Computed values

## delta-AuSn [P63/mmc]
r²SCAN results
bulk modulus B: 86 GPa

## C6H8Cl2N2Pd [P2/c], +2% (010) biaxial strain, out-of-plane dimension fixed
BEEF-vdW results
computed E_g (direct): 1.454 eV